{"formula": "GaN", "case": "Fe_{Ga}-Cd_{Ga}, charge -1, spin 5/2, about Cs symmetry, nucleus: Ga with 4 N at 1.90 to 1.95 Å, 3.24 Å from the atom with the most spin, mean of 2 alike", "xc": "HSE06 hybrid DFT", "remark": "the isotropic part lacks core polarization", "⁶⁹Ga isotropic hyperfine coupling [MHz]": 5.80, "dipolar hyperfine coupling T(⁶⁹Ga) (A∥ = A_iso + 2T) [MHz]": 0.85}